Simulation summary

r²SCAN+rVV10 gives a rearranged form of bare β-Si3N4(0001), after adsorbing 18.7 H per nm² (1.50 nm² cell) (remark: a rebuilt layer, which a real surface needn't reach; from a provisional projection) an initial mean ICOHP of the Si–N back bonds that survive modification, for surface Si that ends up lifted and bonded to 3 added H of -8.11 eV and an ICOHP on the modified surface averaged over the intact backbonds to N neighbors of a raised surface Si bearing 3 added H of -7.59 eV.

r²SCAN+rVV10 predicts that initially bare ZrN(100), after adsorbing 14.3 H per nm² (0.84 nm² cell) (remark: a rebuilt layer, which a real surface needn't reach; from a provisional projection) has a mean ICOHP in the starting surface of the zirconium–nitrogen back bonds that remain intact, surface Zr subsequently bonded to 2 added H of -3.71 eV and an avg. ICOHP (Zr–N back bonds, intact), after modification, surface Zr bound to 2 added H of -3.57 eV.